orthorhombic strontium dioxide (SrO₂) [Cmcm], ε_biax = +2% in the (001) plane | r²SCAN | static dielectric constant 6.7
LiNbOsPb [F-43m] | r²SCAN | static dielectric constant 47.1
trigonal RuWNb₂C₄ [P3m1] | r2SCAN+SOC | volume 10.8 Å³ per atom
cubic GaCo₂Fe [Fm3̄m], uniaxial [111] strain of -1.5% | r²SCAN (remark: without LO-TO splitting) | highest zone-center phonon 286 cm⁻¹
Pb3HgTe4 [Cmmm] | GGA-PBEsol | lowest optical phonon at the zone centre (negative if imaginary) 15.03 cm⁻¹
orthorhombic columbium (Nb) [Fddd], +1.5% (010) biaxial strain, out-of-plane dimension fixed | PET-OMAD-S (machine-learned potential) | energy relative to the unstrained cell 7.958 meV/atom | mean in-plane stress, positive in tension 4.620 GPa
monoclinic TiW₂C₂Si [Cm] | HSE (remark: doubtful: it includes the strain energy of another functional's geometry) | formation energy 0.00 eV per atom
BaSrSc2Te6 [Cm] | r²SCAN | lowest optical phonon at the zone centre (negative if imaginary) 39.95 cm⁻¹ | mean electronic relative permittivity 8.194 | long-wavelength refractive index (mean over directions) 2.862